Computed values

Task: estimate the r2SCAN result for an In atom (bonded to 5 O; 3.13 Å from the defect) at interstitial H (charge +1; as a hydroxyl; nearest metals In at 2.5 Å, In at 2.5 Å, In at 2.6 Å, In at 3.1 Å and Ga at 3.3 Å) in a-InGaZnO (In:Ga:Zn = 3:2:1) (remark: such values missed their lab check, which had only other elements; a learned potential made the glass).
Answer: C_Q (e²qQ/h) of ¹¹⁵In -129 MHz and quadrupolar asymmetry 0.89

Task: estimate the HSE06 on r2SCAN geometries result for an In atom (with a share of the trapped electrons; neighbours O at 2.08, 2.41, 2.41 and 2.45 Å; nearest metal In at 3.04 Å; 1.54 Å from the defect) at an O vacancy with one H 2.7 Å away (charge -1; as H on metal; the missing O was bonded to 3 In and 1 Zn; the metals nearest to the vacant site are In at 1.5 Å, In at 2.1 Å, Zn at 2.2 Å, In at 2.4 Å and In at 3.7 Å) in amorphous In-Zn-O with In:Zn = 2:1 (remark: such values missed their lab check, which had only other elements; a learned potential made the glass; it may ionize in a larger cell; metals trap two of the electrons, and in HSE06 such forms are almost never as stable as charge +1).
Answer: C_Q (e²qQ/h) of ¹¹⁵In -461 MHz and quadrupolar asymmetry 0.10

Task: estimate the r2SCAN result for an In atom (bonded to 6 O at 2.10 to 2.45 Å) in a-InGaZnO (In:Ga:Zn = 3:1:1) (sample 6, generated by quenching, no defect introduced) (remark: such values missed their lab check, which had only other elements; a learned potential made the glass).
Answer: C_Q (e²qQ/h) of ¹¹⁵In -141 MHz and quadrupolar asymmetry 0.81

Task: estimate the LAK on r2SCAN geometries result for an In atom (bonded to 6 O; 3.78 Å from the defect) at an O vacancy (charge +2; the missing O was bonded to 3 In; nearest metals In at 1.8 Å, In at 2.1 Å, In at 2.5 Å, In at 3.3 Å and Ga at 3.3 Å) in amorphous In-Ga-O with In:Ga = 2:1 (remark: such values missed their lab check, which had only other elements; a learned potential made the glass; includes a lasting rearrangement of the glass; the sign means little, as η is near 1).
Answer: C_Q (e²qQ/h) of ¹¹⁵In -111 MHz

Q: What does HSE06 on r2SCAN geometries give for an In atom (with a share of the trapped electrons; neighbours O at 2.11, 2.14, 2.26 and 2.27 Å; nearest metal In at 3.11 Å; 1.75 Å from the defect) at an O vacancy with one H 3.1 Å away (charge -1; as H on metal; the missing O was bonded to 4 In; the metals nearest to the vacant site are In at 1.7 Å, In at 1.9 Å, In at 2.2 Å, In at 3.1 Å and In at 3.7 Å) in amorphous In-Ga-Zn oxide (In:Ga:Zn = 10:1:1) (remark: such values missed their lab check, which had only other elements; a learned potential made the glass; it may ionize in a larger cell; metals trap two of the electrons, and in HSE06 such forms are almost never as stable as charge +1)?
A: The C_Q (e²qQ/h) of ¹¹⁵In is 333 MHz and the quadrupolar asymmetry is 0.76.

Task: estimate the r2SCAN result for an In atom (bonded to 6 O; 2.68 Å from the defect) at an O vacancy holding one H (charge -1; as H on metal; the missing O was bonded to 4 In; nearest metals In at 2.0 Å, In at 2.2 Å, In at 2.3 Å, In at 2.4 Å and Zn at 3.3 Å) in amorphous In-Zn-O with In:Zn = 5:1 (remark: such values missed their lab check, which had only other elements; a learned potential made the glass; it may ionize in a larger cell; metals trap two of the electrons, and in HSE06 such forms are almost never as stable as charge +1).
Answer: C_Q (e²qQ/h) of ¹¹⁵In -67 MHz and quadrupolar asymmetry 0.56

Task: estimate the r2SCAN result for an In atom (bonded to 5 O and 1 H; to 6 O without the defect; 2.36 Å from the defect) at an O vacancy holding one H (charge -1; as H on metal; the missing O was bonded to 2 In and 1 Ga; nearest metals Ga at 1.6 Å, In at 2.4 Å, In at 2.5 Å, Ga at 3.2 Å and Ga at 3.4 Å) in amorphous In-Ga-O with In:Ga = 1:2 (remark: such values missed their lab check, which had only other elements; a learned potential made the glass; metals trap two of the electrons, and in HSE06 such forms are almost never as stable as charge +1; includes a lasting rearrangement of the glass).
Answer: C_Q (e²qQ/h) of ¹¹⁵In 388 MHz and quadrupolar asymmetry 0.61

Task: estimate the HSE06 on r2SCAN geometries result for an In atom (with a share of the trapped electrons; neighbours O at 2.17, 2.20, 2.23 and 2.37 Å; nearest metal In at 2.81 Å; 2.63 Å from the defect) at interstitial H (charge -1; as a hydroxyl; nearest metals In at 2.6 Å, In at 2.6 Å, In at 2.7 Å, Ga at 3.1 Å and In at 3.1 Å) in a-InGaZnO (In:Ga:Zn = 4:1:1) (remark: such values missed their lab check, which had only other elements; a learned potential made the glass; metals trap two of the electrons, and in HSE06 such forms are almost never as stable as charge +1; includes a lasting rearrangement of the glass).
Answer: C_Q (e²qQ/h) of ¹¹⁵In -283 MHz and quadrupolar asymmetry 0.72

Task: estimate the HSE06 on r2SCAN geometries result for an In atom (bonded to 5 O at 2.05 to 2.23 Å) in amorphous In-Zn-O with In:Zn = 1:2 (sample 4, generated by quenching, no defect introduced) (remark: such values missed their lab check, which had only other elements; a learned potential made the glass; the sign means little, as η is near 1).
Answer: C_Q (e²qQ/h) of ¹¹⁵In -247 MHz

Q: What does HSE06 on r2SCAN geometries give for an In atom (bonded to 5 O and 1 H; to 5 O without the defect; 1.90 Å from the defect) at interstitial H (charge -1; as H on metal; nearest metals In at 1.8 Å, In at 1.9 Å, In at 2.8 Å, Ga at 3.1 Å and In at 3.5 Å) in amorphous In-Ga-Zn oxide (In:Ga:Zn = 5:1:6) (remark: such values missed their lab check, which had only other elements; a learned potential made the glass; usually not the lowest form at this charge; includes a lasting rearrangement of the glass)?
A: The C_Q (e²qQ/h) of ¹¹⁵In is -286 MHz.

Task: estimate the HSE06 on r2SCAN geometries result for an In atom (with a share of the trapped electrons; neighbours O at 2.19 and 2.22 Å; nearest metal Ga at 3.28 Å; 2.49 Å from the defect) at an O vacancy holding one H (charge -1; as H on metal; the missing O was bonded to 1 In and 2 Ga; nearest metals Ga at 1.8 Å, Ga at 2.0 Å, In at 2.5 Å, Zn at 3.3 Å and Ga at 3.4 Å) in a-InGaZnO (In:Ga:Zn = 1:4:1) (remark: such values missed their lab check, which had only other elements; a learned potential made the glass; it may ionize in a larger cell; metals trap two of the electrons, and in HSE06 such forms are almost never as stable as charge +1).
Answer: C_Q (e²qQ/h) of ¹¹⁵In 333 MHz and quadrupolar asymmetry 0.66

Q: What does HSE06 on r2SCAN geometries give for an In atom (bonded to 5 O; 3.20 Å from the defect) at an O vacancy holding two H (charge 0; as two H on metals; the missing O was bonded to 1 Ga and 3 Zn; nearest metals Zn at 1.9 Å, Zn at 2.0 Å, Zn at 2.5 Å, Ga at 3.2 Å and Zn at 3.3 Å) in a-InGaZnO (In:Ga:Zn = 2:1:3) (remark: such values missed their lab check, which had only other elements; a learned potential made the glass; the sign means little, as η is near 1)?
A: The C_Q (e²qQ/h) of ¹¹⁵In is -134 MHz.